DFT results

Compound; Space group; System; Method; IP [eV]; measured
Al4P3As (010); Cm; 7.8-Å-thick slab; GGA-PBEsol; 5.67; -
B2 CsBr (110); -; 12.0-Å-thick slab; LDA+SOC; 5.33; CsBr (Pm-3m): ionisation energy 7.29 eV (photoelectric threshold)